First-principles data

r2SCAN+rVV10 gives AgCu2Sn [P21/m] a density of states within about 0.4 eV of the Fermi level of 0.238 states/eV per atom.

DFT-PBEsol gives Zn4S3Se(0 1 0) surface [Cm] (film 5.8 angstroms in thickness) an electron affinity of 3.47 eV.